First-principles data

r2SCAN with HSE06 band edges gives a V_Cu center in stannite ZnCu₂GeS₄ (in the growth that favours it most) a formation energy at the VBM for charge state 0 of 0.89 eV and a formation energy at the VBM for charge state -1 of 0.97 eV. hybrid DFT (HSE06) predicts that N on O's site next to Si on Hf's site in HfSiO4 [I41/amd] (remark: N_O–Si_Hf(+4) may not be converged) has a (+4/+3) transition level above the valence band of 0.77 eV and a (+4/+3) transition level below the conduction band of 6.47 eV. DFT (r2SCAN) predicts that a hole trapped by its own lattice distortion in MgO [Fm-3m, cubic] has an energy gain upon self-trapping of 0.33 eV, a level energy relative to the VBM (E − E<sub>VBM</sub>) of 1.12 eV and an energy cost of the lattice distortion of 0.79 eV. DFT (r2SCAN) gives a neutral Sr monovacancy in filled skutterudite SrPt<sub>4</sub>Ge<sub>12</sub> (Sr-rich) a formation energy of 3.9 eV. r2SCAN+rVV10 gives the (010) Sr<sub>2</sub>GaAsSe<sub>5</sub> surface [Cmc2<sub>1</sub>, orthorhombic] (outermost layer AsSe, subsurface Se, from the bulk band edges) an ionization energy of 5.8 eV. r2SCAN+rVV10 predicts that Zn(HSeO<sub>3</sub>)<sub>2</sub>·2H<sub>2</sub>O [P2<sub>1</sub>/c, monoclinic] has a layer exfoliation energy of 27.0 meV/Å^2, an energy per atom required to isolate a layer from the bulk of 45 meV per atom, an E<sub>exf</sub> (unrelaxed layer) of 54.9 meV/Å^2 and an ionisation energy of the monolayer of 7.03 eV. r2SCAN+U gives the (0001) Na<sub>14</sub>Mn<sub>2</sub>O<sub>9</sub> surface [P-3, trigonal] (outermost layer 3 Na, subsurface 3 O) a surface energy σ of 0.5 J/m^2. r2SCAN+rVV10 gives the (11-20) AgC<sub>2</sub>N<sub>3</sub> surface [P3<sub>1</sub>21, trigonal] (outermost layer N, subsurface 2 C, 2 N, N, 2 Ag (out of Ag<sub>3</sub>C<sub>2</sub>N<sub>4</sub>) and 2 C, from the bulk band edges) an ionization energy of 6.8 eV.